DFT results

crystal; space group; case; method; remark; result
O4 Pt1 Sr2; Imma; constrained to the Ca2PtO4 lattice; DFT (LDA); -; calculated band gap 1.0 eV
S7 Se1 W2 Zr2; P3m1; -; rVV10; -; volume 21 Å³/atom
Co1 F6 Fr1; R-3; -; DFT-r2SCAN; doubtful: two programs disagree under PBEsol; volume 17 Å³/atom
Sb2 Sc1 V2 Zr1; I4mm; -; DFT-PBEsol; -; bulk modulus 126 GPa